monoclinic Ba2InSn [Cm, no. 8], uniaxially strained by -1.5% along [100] by PET-MAD-S 1.6 (machine-learned potential) -> energy relative to the unstrained cell 0.989 meV/atom, uniaxial stress, positive in tension -0.473 GPa
rhombohedral AlCu2Sr2 [R-3m, no. 166], ε_biax = +2.4% in the (0001) plane, all other strains zero by PET-OMat-S (machine-learned potential) -> energy relative to the unstrained cell 10.44 meV/atom, mean in-plane stress, positive in tension 2.187 GPa
tetragonal Fe4MnNiPd2 [P4/mmm, no. 123], uniaxially strained by -1.2% along [100] by PET-OMat-S (machine-learned potential) -> energy relative to the unstrained cell 1.715 meV/atom, uniaxial stress, positive in tension -3.744 GPa
monoclinic Hf4Se3Te [C2, no. 5], -1.6% biaxial strain parallel to (010) by r2SCAN -> energy relative to the unstrained cell 8.049 meV/atom, mean in-plane stress, positive in tension -4.032 GPa
Al4NP2Sb [Amm2], +4.5% shear strain between [010] and [001] by PET-OMat-S (machine-learned potential) -> energy relative to the unstrained cell 6.471 meV/atom, shear stress 2.354 GPa
trigonal Se5TeTi2Zr [P3m1, no. 156], ε_biax = +3% in the (0001) plane, all other strains zero by rev-vdW-DF2 -> energy relative to the unstrained cell 14.06 meV/atom, mean in-plane stress, positive in tension 3.188 GPa
monoclinic ClK2N2 [C2/m, no. 12], uniaxially strained by +1.5% along [100] by PET-OMAD-S (machine-learned potential) -> energy relative to the unstrained cell 0.300 meV/atom, uniaxial stress, positive in tension 0.276 GPa
wolframite-type ferric niobate, ε_biax = +2% in the (001) plane, all other strains zero by MACE-MPA-0 (machine-learned potential) -> energy relative to the unstrained cell 10.90 meV/atom, mean in-plane stress, positive in tension 7.317 GPa
orthorhombic Rh5Ta [Cmmm, no. 65], -0.5% biaxial strain parallel to (010) by PET-OMat-S (machine-learned potential) -> energy relative to the unstrained cell 0.759 meV/atom, mean in-plane stress, positive in tension -1.734 GPa
C24H18N6 [P-1], -1.2% biaxial strain in the (010) plane by PET-OMat-S+D3(BJ) (machine-learned potential) (remark: doubtful: it relaxed to a cell whose proportions differ from the given one's by over 8%) -> energy relative to the unstrained cell 0.177 meV/atom, mean in-plane stress, positive in tension -0.079 GPa
monoclinic Ba2Ir3O8 [C2/m, no. 12], +1.2% biaxial strain parallel to (001) by PBEsol -> energy relative to the unstrained cell 1.874 meV/atom, mean in-plane stress, positive in tension 1.875 GPa
4H-carborundum [P6_3mc, no. 186], shear strain of +4.5% between the [1-100] and [11-20] directions by EDIP (force field) -> energy relative to the unstrained cell 9.961 meV/atom, shear stress 6.727 GPa